Formula	Symmetry	System	Method	Remark	Result
trigonal YGaN2	P3m1	-3% biaxial strain in the (0001) plane	DFT-PBEsol	-	elastic constant C13 111.5 GPa; elastic constant C33 237.1 GPa; elastic constant C44 10.24 GPa; E(ε) − E(0) 14.71 meV atom⁻¹; half-trace of the in-plane stress tensor (compression negative) -5.451 GPa; Poisson's ratio from the Hill-averaged bulk and shear moduli 0.407
Ti3WAl2C2	P3m1	-	DFT-PBEsol	-	formation enthalpy -0.65 eV/atom
rhombohedral B2AsSb	R3m	+3% uniaxial strain along [0001]	DFT-PBEsol	-	bulk modulus B0 107 GPa
hexagonal TaNbMoP3	P-6	-	DFT-PBEsol	-	electronic DOS in a window of about ±0.2 eV centered on the Fermi energy 0.421 states/eV per atom; modulus of rigidity (Hill average) 133.1 GPa; Young's modulus (Voigt–Reuss–Hill average) 331.2 GPa; elastic constant C11 316.9 GPa; elastic constant C12 116.3 GPa; elastic constant C13 172.4 GPa
hexagonal AgIn	P-6m2	-	PBE+D3	-	cell volume per atom 20.5 Å^3/atom
beta-lithium aluminide	Fd-3m	-	DFT-PBE	-	electronic DOS in a window of about ±0.2 eV centered on the Fermi energy 0.178 states/eV per atom; Fermi-surface average of vF 5.529 10⁵ m/s; Drude ħω_p (rms average over x, y and z) 3.005 eV; ρ0λ averaged over transport directions 32.27 10⁻¹⁶ Ω m²
GaBAs2	R3m	-	DFT-PBEsol	without LO-TO splitting	highest optical phonon frequency at Γ 639 1/cm
tetragonal CdPbSe2	P-4m2	-	DFT-r2SCAN	-	density 5.807 g/cc; average distance from each atom to its closest neighbor 2.750 angstrom; unit-cell parameter a 4.522 angstrom; lattice parameter c 6.679 angstrom; mean Pb-site bond distance (CN = 4) 2.949 angstrom